First-principles data

Within PET-OMat-S (machine-learned potential), GeS₂Sc₆Te₃ (C2, monoclinic) is found to have a formation energy of -1.32 eV per atom.
Br₄Cs₂I₂U (I4/mmm, tetragonal) was studied in rMS-RPBEl (remark: doubtful: it includes the strain energy of another functional's geometry), where its formation energy equals -1.42 eV per atom.
Within HSE06 hybrid DFT, ordered ScAs₀.₅Sb₀.₅ (R3̄m, rhombohedral) (remark: doubtful: it includes the strain energy of another functional's geometry) is found to have a formation energy of -1.35 eV per atom.
chalcopyrite GeSb₂Zn was studied in vdW-DF3-opt2, where its formation energy equals 0.02 eV per atom.
BaNiO₂ (P3₁21, trigonal) was studied in r²SCAN+rVV10, where its formation energy equals -1.99 eV per atom.
clinopyroxene CaFeGe₂O₆ was studied in BLYP (remark: doubtful: it includes the strain energy of another functional's geometry), where its formation energy equals -1.80 eV per atom.
B₂CoNi (C2/m, monoclinic) was studied in r2SCAN meta-GGA, where its formation energy equals -0.26 eV per atom.
Within HSE06 hybrid DFT, CdSe₄Sn₃ (P4/mmm, tetragonal) (remark: doubtful: it includes the strain energy of another functional's geometry) is found to have a formation energy of -0.43 eV per atom.
Within r²SCAN+rVV10, AlIrPdZr (F4̄3m, cubic) (remark: doubtful: it includes the strain energy of another functional's geometry) is found to have a formation energy of -0.92 eV per atom.
Within r²SCAN+rVV10, CrZnZr₂ (P4/mmm, tetragonal) (remark: doubtful: a missing or small moment may come from starting with too little spin, or none) is found to have a formation energy of 0.01 eV per atom.
BaIrO₃ (C2/c, monoclinic) was studied in MACE-MPA-0 (machine-learned potential), where its formation energy equals -1.70 eV per atom.
Hf₆P₃S₅Se (Cm, monoclinic) was studied in PET-OMat-S (machine-learned potential) (remark: doubtful: it includes the strain energy of another functional's geometry), where its formation energy equals -1.44 eV per atom.
Within HSE06+D3(BJ), CI₆Si₂Y₆ (C2/m, monoclinic) (remark: doubtful: it includes the strain energy of another functional's geometry) is found to have a formation energy of -1.48 eV per atom.
Within rVV10, a nanosheet of ordered YOBr₀.₅I₀.₅ (P4mm, tetragonal) (1L) is found to have a formation energy of -3.06 eV per atom.
Within r2SCAN meta-GGA, Co2NiPd2Pt5Cu6 (P1) (remark: doubtful: the run may have ended in a false, metastable or unconverged electronic or spin state) is found to have a formation energy of -0.03 eV per atom.
Bi₃Pd₂Sr₂ (C2/m, monoclinic) was studied in HSE06 hybrid DFT (remark: doubtful: it includes the strain energy of another functional's geometry), where its formation energy equals -0.71 eV per atom.
Within r²SCAN+D3(BJ), As₂MgO₆ (P3̄1m, trigonal) (remark: doubtful: it includes the strain energy of another functional's geometry) is found to have a formation energy of -1.87 eV per atom.
Within PET-MAD-S 1.6 (machine-learned potential), a sheet of Ta2WS5Se (Cm) (1 layer) (remark: doubtful: it includes the strain energy of another functional's geometry) is found to have a formation energy of -1.07 eV per atom.
Within PET-OMat-S (machine-learned potential), CoNi2Sn4 (R-3m) is found to have a formation energy of -0.13 eV per atom.
ordered Ga₀.₆₂₅Al₀.₃₇₅As₀.₅Sb₀.₅ (Cm, monoclinic) was studied in optB86b-vdW (remark: doubtful: it includes the strain energy of another functional's geometry), where its formation energy equals -0.23 eV per atom.
Within r2SCAN meta-GGA, GaNaO₂ (I4̄2d, tetragonal) is found to have a formation energy of -2.08 eV per atom.
Within PBEsol+D3(BJ), LiHg2GaTe4 (I-42m) is found to have a formation energy of -0.30 eV per atom.
Within HSE06 hybrid DFT, B₂Pt₅ (C2/c, monoclinic) (remark: doubtful: it includes the strain energy of another functional's geometry) is found to have a formation energy of -0.31 eV per atom.
Within HSE06 hybrid DFT, Ge₂Se₂SnTe (Cmc2₁, orthorhombic) is found to have a formation energy of -0.18 eV per atom.
MoRh₂Ti₃ (P3̄m1, trigonal) was studied in AM05 (remark: doubtful: it includes the strain energy of another functional's geometry), where its formation energy equals -0.65 eV per atom.
ordered WVSTe₂.₅Se₀.₅ (Cm, monoclinic) was studied in SG4 (remark: doubtful: it includes the strain energy of another functional's geometry), where its formation energy equals -0.41 eV per atom.
Within PET-MAD-S 1.6 (machine-learned potential), S₆Ta₂W (C2/m, monoclinic) (remark: doubtful: it includes the strain energy of another functional's geometry) is found to have a formation energy of -1.07 eV per atom.
Within SevenNet-l3i5 (machine-learned potential), InRbSSe (P2/m, monoclinic) is found to have a formation energy of -0.85 eV per atom.
Within HSE06 hybrid DFT, CuGaGe3 (P3121) (remark: doubtful: it includes the strain energy of another functional's geometry) is found to have a formation energy of 0.22 eV per atom.
Hf3CoGe2 (Pnma) was studied in GGA-PBEsol, where its formation energy equals -0.68 eV per atom.
Within r²SCAN+D3(BJ), ordered W₀.₅Mo₀.₅S₀.₅Te₁.₂₅Se₀.₂₅ (Cm, monoclinic) is found to have a formation energy of -0.43 eV per atom.
Within r2SCAN meta-GGA, HfO₆TaV (P4₂nm, tetragonal) is found to have a formation energy of -3.20 eV per atom.